tetragonal CaY2Sb2Te [I4/mmm] was studied in r²SCAN+rVV10, where its modulus of elasticity in shear equals 37 GPa and its elastic modulus (E) equals 91 GPa.
monoclinic Al2GeTe2 [P21/m] was studied in r²SCAN+rVV10, where its volume equals 30.6 Å³/atom.
Within the study of adsorption in HSE06+D4 (starting from r²SCAN's structures), the (0001) surface of Hf2NiGe2PS [P-3m1] is found to have an E_ads of CO (HSE06+D4) of -0.10 eV.
monoclinic Ba2MnO3(10-1) surface [C2/c] was studied in r²SCAN+U, where its ionization potential equals 2.72 eV.